Calculated properties

- tetragonal MgCdZn$_2$S$_4$ (110) (space group #121), MgCdS$_2$ termination above Zn$_2$S$_2$, from the bulk band edges: DFT (r2SCAN) IP 6.2 eV
- orthorhombic BiMg$_2$VO$_6$ (010) (space group #63), half a plane of O termination above BiMg$_2$: DFT (r2SCAN) offset of the empty surface band minimum below the bulk CBM 1.75 eV, mean tensile surface stress (τ$_{11}$ + τ$_{22}$)/2 -0.7 N/m